r2SCAN meta-GGA run on Co2Si3 in P-3m1 finished: ρλ product along [001] = 21.22 10⁻¹⁶ Ω m²
r2SCAN meta-GGA run on SrRuIrSi2 in I-4m2 finished: ρλ product along [001] = 11.99 10⁻¹⁶ Ω m²
DFT (PBEsol) run on Ir2LaZr2 in I4/mmm, on the lattice of LaTa2Ir2 finished: ρλ product along [001] = 18.74 10⁻¹⁶ Ω m²
DFT (PBEsol) run on Ag2La2SiZn in P3m1, on the lattice of La2Ag2SiSn finished: ρλ product along [001] = 11.57 10⁻¹⁶ Ω m²
r2SCAN meta-GGA run on AgCaGa3 in I-4m2 finished: ρλ product along [001] = 12.11 10⁻¹⁶ Ω m²
r2SCAN meta-GGA run on CaCu3Si in I4mm, on the lattice of CaPt3Si finished: ρλ product along [001] = 11.84 10⁻¹⁶ Ω m²
r2SCAN meta-GGA run on Ga5Si in P-62m, on the lattice of Al5Si (remark: doubtful) finished: ρλ product along [001] = 4.670 10⁻¹⁶ Ω m²
r2SCAN meta-GGA run on 1T-SiTe2 in P-3m1 (remark: doubtful: two programs disagree under PBEsol) finished: ρλ product along [001] = 217.1 10⁻¹⁶ Ω m²